First-principles data

## Hf3Ir3Co3AlIn2 in Imm2
HISS results
magnetic moment per atom: 0.25 μB/atom

## Pt8Ag in I4/mmm, (100) face, 20.2 Å slab
r²SCAN results
surface energy: 1.86 J m-2

## Zr4O4TeS3 in I4mm
HSE06+D3 results
crystallographic density Dx: 5.342 g/cm³
mean nearest-neighbour (NN) spacing: 2.367 angstrom
a-axis length: 4.918 angstrom
lattice parameter c: 16.78 angstrom
average distance between Te and its 12 nearest neighbours: 3.322 angstrom
average distance between S and its 12 nearest neighbours: 3.096 angstrom

## HfZrMo, (100)-oriented slab, thickness ≈ 8 Å, Nb substituted for the outermost Zr
HSE06 results
computed band-gap energy: 0.00 eV

## TiNbSi2As2 in P4mm, substitutional Mn on the Ti site (MnTi), 1 in every 4 substituted
OFR2 results
remark: doubtful: it includes the strain energy of another functional's geometry
substitution energy E_sub: 2.04 eV

## PbSnSe2, neutral Pb-on-Sn antisite defect (PbSn) in a sheet, 36-atom host supercell, chemical potentials taken from the elemental phases
r²SCAN+rVV10 results
energy of formation: -0.23 eV

## MnCoNi6 in C2/m, neutral H interstitial, 32-atom cell
r²SCAN results
greatest distance moved by any host atom: 0.081 angstrom

## Au6Zn8Sn in R-3, substitutional Ni on the Zn site (NiZn) (6-fold site), 1 in every 16 substituted
PBEsol results
substitution energy E_sub: 0.94 eV

## ordered Ba0.75Sr0.25O2 in Fmmm
PBEsol results
remark: doubtful
hole eff. mass (directional harmonic avg.): 0.970 mₑ

## 2H-BaNiO3 in P63/mmc, (11-20) surface, 8.4 Å film
vdW-DF2 results
computed band-gap energy: 0.78 eV

## GaSn2Bi in I-42d, (110) face, 9.1 Å slab
mBEEF results
remark: doubtful: it includes the strain energy of another functional's geometry
surface energy: 0.54 J m-2

## HfCoIn5 in P4/mmm, neutral Co vacancy (VCo), supercell size: 28 atoms
HISS results
density of states N(E) averaged over approximately EF ± 0.4 eV: 0.345 states/eV per atom